Simulation summary

1. clean Pt(111) compared with amorphous SiO$_{2}$ with an OH density of 4.1 nm⁻², initial uptake of HfCl4 after the inhibitor acetic acid (100 Pa; a layer with a one-molecule gap in each cell wherever it stays), p$_{precursor}$ = 10 Pa: transition-state theory on rev-vdW-DF2//r2SCAN+rVV10 (no better than guessing on published processes) (remark: this method missed its lab check on sticking probabilities; first steps on ideal surfaces, not a film's selectivity; one patch of a glass that a learned potential made; the slab has a lower form; this approach missed its lab check on selectivity; uptake on Pt(111) is rough; uptake on SiO2 may be too low) log10 of the uptake rate on Pt(111) over that on SiO2 (150 °C) 1.0